DFT results

Task: estimate the rev-vdW-DF2//r2SCAN+rVV10 result for AlCl3 adsorbed on a full inhibitor layer of butanethiol (bound by BuSH → C4H9S* + ½ H2; 5.7 per nm²) on clean Ru(0001) (1.57 nm² of surface per supercell) (remark: not checked against measurements).
Answer: molecular adsorption energy (negative if bound) -0.39 eV

Q: What does r2SCAN+rVV10 give for (diisopropylamino)silane adsorbed on methylated amorphous SiO2 (a model of SiOCH), with 2.8 Si-CH3 and 1.4 OH per nm² (1.45 nm² cell) (remark: not checked against measurements; one patch of a glass that a learned potential made; the slab may have a lower form)?
A: The molecular adsorption energy (negative if bound) is -0.77 eV.

Task: estimate the rev-vdW-DF2//r2SCAN+rVV10 result for tetrakis(tert-butoxo)hafnium adsorbed on a full inhibitor layer of acetic acid (bound by AcOH → C2H3O2* + ½ H2; 7.4 per nm²) on clean W(110) (1.48 nm² of surface per supercell) (remark: not checked against measurements).
Answer: molecular adsorption energy (negative if bound) -0.62 eV